Calculated properties

With DFT-r2SCAN, we obtain for Fe₉Hf₂Th (space group P6₃/mmc) a largest atomic moment of 2.68 μB, a magnetisation of 1.22 T, a size of the spin polarisation at Fermi level of 23 % and a lead of parallel spins over the best other order of 78 meV per magnetic atom.

With DFT-r2SCAN, we obtain for Gd2UO6 (space group P-3m1) a volume of 13.2 Å³/atom.

With DFT-r2SCAN, we obtain for the (110) surface of TiGaSbO₆ (space group P-42₁m) a surface energy of 1.12 J/m2.

Calculations on V₂Nb₃Te₄ (space group C2/m) (double counting: fixed, bands: r2scan, kelvin: 600) with r²SCAN+DMFT at 600 K with a fixed double counting yield a magnetic ions' share of the states at the poorer edge of the gap by DMFT, taken as 0 if there is no gap or a wide band sets it of 0.00 %.

Calculations on Li2AgSiO4 (space group Pc) with DFT-r2SCAN yield a volume of 11.1 Å³/atom.

Calculations on Ti₂BiO₅ (space group P-1) with r²SCAN+U+rVV10 yield a volume of 12.9 Å³/atom.

With DFT-r2SCAN, we obtain for Pb₃Mg₄Na₄ (space group Immm) a net magnetic moment of 0.00 μB/atom.

With DFT-r2SCAN, we obtain for Li2ReCl6 (space group P-31m) a volume of 20.6 Å³/atom.

With DFT-r2SCAN, we obtain for Sc₂FeCuO₅ (space group P-6m2) a volume of 11.9 Å³/atom.

Calculations on Co₆Ta₆Si (space group R-3m) with DFT-PBEsol yield a formation energy of -0.43 eV/atom.

With DFT-r2SCAN, we obtain for the (001) surface of SnPO₃Cl₃ (space group P-1) an ionization energy of 8.18 eV.

Calculations on K3CoH6 (space group Fm-3m) with DFT-r2SCAN yield a formation energy of -0.30 eV/atom.